Computed values

When a (110) slab of ScNbO4 (scandium niobate) (C2/m) (11.1 Å film) is calculated with HSE06, the γ_surf is 0.70 J m⁻².
We ran SevenNet-l3i5+D3(BJ) (machine-learned potential) on molybdenum-site iron (next to 5 S and 1 Te) in Mo2S7TeW2 (Pm) (1 in 4) and found that its ΔE_sub is 1.45 eV.
When the (001) MgZr3 surface (Pmmn) (11.0 Å film) is calculated with HSE12s, the workfunction is 3.54 eV.
We ran AM05 on the (11-20) InS2Sc surface (P6_3/mmc) (5.5 Å film) and found that its VBM depth below vacuum is 4.14 eV.
When the (010) Ge4Ru2Y3 surface (C2/m) (6.4 Å film) is calculated with PBEsol, the workfunction is 3.96 eV.
When Ba4Ca2FeRuSe12 (C2/m) is calculated with PET-OMat-S (machine-learned potential), the average volume per atom is 28.5 A^3/atom.
We ran HSE06 on germanium-site gallium in pyrochlore lutetium pyrogermanate (1 in 8) and found that its ΔE_sub is 2.63 eV.
We ran HSE06 on a neutral nitrogen vacancy defect in NSnTi2 (P6_3/mmc) (32-atom cell) and found that its electronic DOS in a window of about ±0.4 eV centered on the Fermi energy is 0.494 states/eV per atom.
When a neutral cesium vacancy defect (site 3 of 3) in Cd2Cs3Pb2Rb (Pm) (32-atom cell, from the pure elements) is calculated with HSE06 (remark: doubtful: it includes the strain energy of another functional's geometry), the formation energy is 0.99 eV.
When the (11-20) surface of TaNiSi (R-3m) (7.7 Å film) is calculated with HSE12s, the computed electronic band gap is 0.00 eV.
When the (100) surface of TlSe-type InGaSe2 (I4/mcm) (8.1 Å film) is calculated with HISS, the electronic DOS in a window of about ±0.2 eV centered on the Fermi energy is 0.062 states/eV per atom.
When Sn substituting for Mg (site 1 of 2) in Mg3Sc4Se8 (C2/m) (1 in 6) is calculated with r2SCAN, the electronic DOS in a window of about ±0.4 eV centered on the Fermi energy is 0.332 states/eV per atom.
When a neutral manganese vacancy defect in Co3Hf2Mn (R-3m) (24-atom cell) is calculated with PBEsol+DMFT, the largest lasting magnetic moment of any d shell in the paramagnetic regime is 1.494 Bohr magnetons and the largest instantaneous d-shell magnetic moment is 2.441 Bohr magnetons.
When NSc2 (I4_1/amd) is calculated with LDA, the computed electronic band gap is 0.00 eV.
We ran GW (G0W0@r2SCAN) on sulfur-site tellurium (next to 1 Mg and 3 Zn) in MgS2SeZn2 (Cm) (1 in 12) and found that its computed width of the largest electronic gap close to EF is 3.344 eV and its computed ε(lowest unoccupied) − ε(highest occupied) is 3.344 eV.
We ran r2SCAN on cobalt-site ruthenium in Co4MnTi (F-43m) (1 in 16) (remark: doubtful) and found that its cell length a is 6.686 Å, its mean dopant–neighbour distance over the 6 closest atoms is 2.431 Å and its ΔV_atom/V_atom is 1.876 %.
We ran PBEsol0 on AlGaSe4Tl2 (I-42m) and found that its average volume per atom is 25.3 A^3/atom.
We ran PET-OMAD-S (machine-learned potential) on AgAu3Ca2Ge2S8 (P2) and found that its formation enthalpy is -0.66 eV per atom.
When As substituting for Se (site 1 of 2) in Cd4SSe3 (Pmn21) (1 in 12) is calculated with r2SCAN+D3(BJ) (remark: doubtful: it includes the strain energy of another functional's geometry), the ΔE_sub is 2.42 eV.
We ran HSE06 on the (100) Ag2La2O5 surface (C2/m) (12.3 Å film) and found that its electronic DOS in a window of about ±0.2 eV centered on the Fermi energy is 0.201 states/eV per atom.
When a neutral Na-on-Ba antisite in NaBa4B3N6 (Im-3m) (28-atom cell, from the pure elements) is calculated with SevenNet-l3i5 (machine-learned potential), the formation energy is 2.12 eV.
We ran HSE06 on the (110) surface of Sn2OFBr (Cmme) (7.7 Å film) and found that its computed electronic band gap is 2.62 eV.
When AgBiCu2Se4 (Fmm2) is calculated with r2SCAN, the cell length a is 8.248 Å, the unit-cell edge length b is 8.239 Å, the cell length c is 11.75 Å, the crystallographic density Dx is 6.321 g/cc, the average nearest-neighbor distance is 2.469 Å and the average distance d_avg from Bi to the 4 nearest atoms is 2.742 Å.
We ran HSE06+D3(BJ) on platinum-site rhodium (site 1 of 2) in Pt3S8V (P-3m1) (1 in 9) and found that its electronic DOS in a window of about ±0.4 eV centered on the Fermi energy is 0.167 states/eV per atom, its spin polarization near EF is 43.58 %, its net spin magnetisation per cell is 3.088 Bohr magnetons and its maximum site-projected spin moment is 1.197 Bohr magnetons.